DFT results

1. reaction Ir(EtCp)(cod)* + O* → Ir(cyclo[CCH2CH2CHCHCH2CH2CH])(EtCp)* + OH* on Ir(100), cod: 1,5-cyclooctadiene: harmonic transition-state theory on RPBE//rev-vdW-DF2 (remark: a lower minimum lies just before the saddle) log10 of the forward rate constant in s⁻¹ (200 °C, per site at unit coverages) -5.6, log10 of the forward rate constant in s⁻¹ (300 °C, per site at unit coverages) -2.3, log10 of the forward rate constant in s⁻¹ (400 °C, per site at unit coverages) 0.0